| Compound | Symmetry | Case | Functional | Remark | Result |
|---|---|---|---|---|---|
| unmodified (-111) face of monoclinic-phase HfO<sub>2</sub> | - | ligand transfer O* + COCl2 → O-COCl* + Cl*, which hands Cl to a top Hf atom (originally bonded to 6 O), 1.31 nm² surface cell | HSE06-D3(BJ)//r2SCAN+rVV10 | not checked against measurements | adsorption energy before reaction (negative if bound) -0.87 eV; reaction energy (from the separated reactants to the product) -3.05 eV; reaction energy (from the separated reactants to the product, at the best site found) -3.21 eV |
| HfF<sub>4</sub>(100) surface | - | ligand transfer F* + HBr → Br* + HF, which hands Br to a top Hf atom (originally bonded to 6 F), 1.52 nm² surface cell | RPBE//r2SCAN+rVV10 | r2SCAN+rVV10 missed its lab check on barriers; a lower path may exist; a more strongly bound state lies off this path | overall barrier (largest rise from any state to a later one, desorption included) 0.53 eV |
| polar o-phase (Pca21) ZrO<sub>2</sub> (010) film with 6 layers of metal ions and vacuum on both sides | - | clean 2×1 slab, polar direction c, 1 V_O and 2 substitutional Y on Zr sites per 54 Å² cell, dopants in cation layer 1 (surface) | r2SCAN+rVV10 | not checked against measurements | solution energy (taking up bixbyite Y2O3 and giving off monoclinic ZrO2) -0.073 eV per Y; change on doping in the vacuum-level step (face near the dopants minus far face) -1.52 eV |
| N vacancy decorated with 2 F atoms in the interfacial region of HfO<sub>2</sub> on GaN(0001) | - | in the GaN, 1.5 Å away from interface 1 with HfO<sub>2</sub>, gallium face (0001) | HISS | one site in one model; a metastable level in HSE06; the same calculation in HSE06 missed its lab check | transition level above valence band of GaN (0/-1) 3.31 eV |
| hydroxylated monoclinic ZrO2(-111), with 4.5 bridging OH per nm² | - | ordered monolayer of the silanetriol C18H40O3Si (O-H* + R-Si(OH)3 → O-Si(OH)2R* + H2O, R = octadecyl), 2.25 molecules per nm², 1 per cell | rev-vdW-DF2 | this kind of calculation missed its lab check; such tilts were far too large; the silanes aren't cross-linked; protons moved, so the layer isn't quite the equation's product; includes a rearrangement of the surface | tilt of the tails from the surface normal 67 degrees |
| [Ga(C<sub>10</sub>H<sub>13</sub>N<sub>2</sub>O<sub>8</sub>)(H<sub>2</sub>O)]⁰(aq) | - | octahedral, singlet, ligand bound by 2 amine N and 3 carboxyl O, protonated at carboxyl O; ligand, in any protonation state: ethylenediaminetetraacetate | B3LYP-D4/C-PCM with no outer waters | - | highest harmonic wavenumber 3760 cm-1 |
| O vacancy near an interface of the Hf<sub>0.5</sub>Zr<sub>0.5</sub>O<sub>2</sub>/SiO<sub>2</sub>/Si(001) stack | - | 4.6 Å into the amorphous Hf0.5Zr0.5O2 from interface 2, the first interface of SiO2 with Hf0.5Zr0.5O2, at a site bonded to 2 Hf + 1 Zr | HSE06 | one site in one model; a nearby site is lower; a lower state of another sort isn't counted; not converged with the cell's size; a lower structure may be missing; this method missed its lab check | effective correlation energy U (charge +1) -0.01 eV |
| added calcium atom in sp²-hybridized amorphous BN | - | 0 charge state, average over supercells | HSE06 on r2SCAN geometries | not checked against measurements; the glass is a bond-switching model; the guest binds to a flaw of the glass in some cells; a lower path may be missing | barrier to migrate 10 Å from its lowest site 2.76 eV |
| sinoite (disilicon dinitride oxide) | - | Mn substitutional on Si, charge +1, spin 1, about C1 symmetry, nucleus: Si with 1 O at 1.61 Å and 3 N at 1.71 to 1.77 Å, 3.07 Å from the atom with the most spin, mean of 2 alike | PBEsol on HSE06 geometries | the isotropic part lacks core polarization | isotropic ²⁹Si hyperfine coupling a -10.7 MHz; axial ²⁹Si hyperfine coupling b (A∥ = a + 2b) -1.24 MHz |
| W (tungsten) | Im-3m | step along [0-11] (that of faces tilted towards (100)) on the (211) surface, 7-fold coordinated W atom (neighbors within 3.28 Å) on the stepped (411) surface with 4.6 Å wide terraces and unreconstructed single-layer steps | PBEsol | - | outward displacement from the bulk site (normal to the vicinal surface) -0.20 Å; mean change in its bond lengths from the bulk -3.2 %; centre of its occupied d states (relative to the Fermi level) -2.13 eV |
| 3C-SiC | F-43m | interstitial Ni, charge +1, 1 unpaired electron, no free-carrier scattering, 1e20 defects/cm³ | HSE06 (partly with r2SCAN force constants) + T-matrix and Boltzmann transport | the same calculation in r2SCAN missed its lab check on dopants that give free carriers; the defect's scattering is probably a little low; leaves out scattering by the defect's spin or reorientation; may not be converged in the phonon mesh | lattice thermal conductivity at 300 K (free paths limited by boundaries to 20 nm) 30.7 W/(m K); lattice thermal conductivity at 300 K (free paths limited by boundaries to 100 nm) 67.0 W/(m K); lattice thermal conductivity at 300 K (free paths limited by boundaries to 1000 nm) 107 W/(m K) |
| CdS (cadmium sulfide) | F-43m | cleavage on the (111) plane, stepped fracture surface, in-plane cell vectors of 8.31 and 8.31 Å at 60° to each other | HSE06 on r2SCAN geometries | not checked against measurements; may depend on the slab's thickness | relaxed work of separation (both faces together, for the lowest structure found in r2SCAN) 1.123 J/m² |
| cubic Y2O3 | Ia-3 | Si on Y's site, charge +2, C1 but nearly C2 symmetry, local vibrational mode: the 4th highest of 4, mostly of atoms other than the defect's Si | r²SCAN | its lab check passed, but had no case like this | isotope shift of the harmonic wavenumber (³⁰Si in place of ²⁸Si at the defect's Si) -2.6 cm-1 |
| rocksalt Al<sub>0.75</sub>Sc<sub>0.25</sub>N co-doped with 4.17% Hf on the cation sublattice and 4.17% C on the anion sublattice | - | relaxed lattice parameters and positions (zero stress), one Al<sub>34</sub>Sc<sub>12</sub>Hf<sub>2</sub>C<sub>2</sub>N<sub>46</sub> SQS, no configurational averaging | HSE06 on r2SCAN+rVV10 geometries | this method missed its lab check | calculated band gap (counting any defect levels) 2.43 eV |
| Si<sub>3</sub>H<sub>8</sub> on Si-terminated CoSi<sub>2</sub>(111) with 5.4 Co atoms per nm² preadsorbed | - | surface cell area 1.12 nm² | RPBE//rev-vdW-DF2 | the same calculation in rev-vdW-DF2 missed its lab check on clean surfaces; a pose with a barely broken bond is lower; an adsorbed state may be short-lived; it may split as it lands | adsorption energy (negative if bound) -1.82 eV |
| sapphire (alumina) | - | F substitutional on O neighboring a Zn substitutional on Al, ground-state structure at each charge state q | DD-r2SCAN | not checked against measurements | relaxation volume (charge -2, Fermi level at the valence band top) 11.5 Å³; relaxation volume (charge -2, Fermi level at the conduction band bottom) -4.6 Å³; slope of the formation energy with tensile biaxial strain in the (001) plane (charge -2, Fermi level at the valence band top) -531 meV/%; slope of the formation energy with tensile strain under uniaxial stress along [100] (charge -2, Fermi level at the valence band top, minimum over orientations) -226 meV/%; slope of the formation energy with tensile strain under uniaxial stress along [100] (charge -2, Fermi level at the valence band top, maximum over orientations) -167 meV/% |
| gas-phase protolysis Rh(hfac)(CO)2 + (CH3)2NNH2 → Rh(CH3N(CH3)NH)(CO)2 + Hhfac | - | Hhfac: hexafluoroacetylacetone (enol), hfac: hexafluoroacetylacetonate | r2SCAN-D4//ωB97X-D3(BJ) | the same calculation in ωB97M-V missed its lab check on activation energies; a lower saddle may exist; one step's saddle wasn't found in DFT | transition-state enthalpy at 298 K (relative to the separated reactants, singlet path, step 1 of 2) 35.4 kJ/mol |
| reaction Cu(dmap)2* → Cu(CH3N(CH3)CH2C(CH3)O)(dmap)* + H* on Al/Cu-terminated η2-CuAl(001) (axes b < c < a) | - | dmap: 1-dimethylamino-2-propoxide | harmonic transition-state theory on r2SCAN+rVV10//rev-vdW-DF2 | the same calculation in rev-vdW-DF2 missed its lab check on barriers; it probably has a faster way to split | log10 of the forward rate constant in s⁻¹ (200 °C) -5.8; log10 of the forward rate constant in s⁻¹ (300 °C) -2.2; log10 of the forward rate constant in s⁻¹ (400 °C) 0.3; log10 of the backward rate constant in s⁻¹ (300 °C, per site at unit coverages) 3.8; log10 of the reaction probability per collision from the gas (300 °C) 0.0 |
| clean C54-TiSi<sub>2</sub>(001) | - | surface Ti atom (bonded to H and 8 Si; 0.1 Å below the adsorbate-free surface's top heavy atom) beside reacted AlHMe2 (split into C2H6Al (on Si and Ti) and H (on Si and Ti)), at a coverage of 0.64/nm² | r2SCAN ΔSCF on r2SCAN+rVV10 geometries | its lab check passed, but had no case like this; the thin slab distorts; the surface is metastable, as it has a lower form; its calibration, in a metal, may not carry over; other products may be lower | core-level Ti 2p3/2 binding energy (from the Fermi level, calibrated to one measured line) 453.70 eV |
| a-InGaZnO<sub>4</sub> (cooling rate 3 K/ps) | - | O atom (bonded to 3 In and 1 Ga; 3.21 Å from the defect) at an O vacancy (charge +2; the missing O was bonded to 2 In and 1 Ga; nearest metals In at 2.0 Å, Ga at 2.1 Å, Ga at 2.5 Å, In at 2.7 Å and Ga at 3.3 Å) | LAK on r2SCAN geometries | such values missed their lab check; a learned potential made the glass; the sign means little, as η is near 1 | quadrupole coupling C_Q of ¹⁷O -1.53 MHz |
| amorphous In-Ga-Zn oxide (In:Ga:Zn = 2:1:2) | - | In atom (bonded to 5 O at 2.04 to 2.22 Å), defect-free, quenched sample 5 | r²SCAN | such values missed their lab check, which had only other elements; a learned potential made the glass | quadrupole coupling C_Q of ¹¹⁵In 110 MHz; field-gradient asymmetry η 0.29 |
| hydroxylated (0001) slab of wurtzite ZnO (bridging OH: 5.6 nm⁻²) | - | surface O atom (bonded to H and Zn, and to B of the adsorbate; donating an H bond to O; 0.6 Å above the adsorbate-free surface's top heavy atom) beside intact adsorbed BF3, at a coverage of 0.92/nm² | r2SCAN on r2SCAN+rVV10 geometries | the slab has an unscreened polarization field; a bond of the surface opens | Bader charge of O (ground state) -1.46 e; Bader charge of O (with the core hole, counting its charge) -0.85 e |
| a 3-atom Sb cluster on Cu(100) | - | lowest flat-lying form | r2SCAN+rVV10 | - | shortest Sb-Sb distance within the cluster 2.91 Å; shortest distance to a surface Cu atom 2.56 Å; net Bader charge on the cluster 0.11 e; net Hirshfeld spin moment on the cluster 0.0 μB; adhesion energy against the free cluster frozen in this shape (positive if bound) 8.84 eV |
| otherwise hydrogen-terminated Ge(001) 2x1 surface | - | reaction BCl2* + H* → BCl* + HCl(g) (elimination from an adsorbed fragment; the group's Cl leaves with the other site's H, and its B atom bonds to that site) at the two atoms of one dimer (Ge-BCl2 and Ge-H), 2.56 nm² surface cell | r2SCAN+rVV10 | not checked against measurements | activation barrier 2.40 eV |